rutile SnO2 (P42/mnm), Mo on Sn's site, charge +1, spin 1/2, about D2h symmetry, nucleus: O with 1 Mo at 1.99 Å and 2 Sn at 2.10 to 2.11 Å, 1.99 Å from the atom with the most spin, mean of 4 alike by HSE06 hybrid DFT → isotropic ¹⁷O hyperfine coupling a 3.25 MHz, axial ¹⁷O hyperfine coupling b (A∥ = a + 2b) -3.50 MHz, quadrupole coupling eQVzz/h of ¹⁷O 3.77 MHz, field-gradient asymmetry η 0.21, net spin on the atom (in its Voronoi cell) 0.024 electrons, net s spin on the atom (in its PAW sphere) -0.001 electrons
4H-SiC (P63mc), O on C's site next to Ti on Si's site, 4H polytype, charge +1, spin 1/2, on the hexagonal site of C and the quasi-cubic site of Si, about Cs symmetry, nucleus: Si with 4 C at 1.86 to 1.91 Å, 3.24 Å from the atom with the most spin by HSE06 hybrid DFT → net spin on the atom (in its Voronoi cell) 0.012 electrons, net s spin on the atom (in its PAW sphere) 0.004 electrons, net p spin on the atom (in its PAW sphere) 0.004 electrons, net d spin on the atom (in its PAW sphere) 0.001 electrons